DFT results

## orthorhombic LuBiO$_{3}$ (Pnma, no. 62)
r²SCAN results
remark: without LO-TO splitting
top zone-centre optical mode: 576 1/cm

## cubic perovskite NdAlO3 (Pm-3m)
r²SCAN results
remark: without LO-TO splitting
top zone-centre optical mode: 712 1/cm

## orthorhombic Fr$_{2}$Ag$_{2}$ZrSe$_{4}$ (C222, no. 21)
r²SCAN+rVV10 results
remark: without LO-TO splitting
top zone-centre optical mode: 273 1/cm

## CsHSO4 (P21/c)
r²SCAN results
remark: without LO-TO splitting
top zone-centre optical mode: 3014 1/cm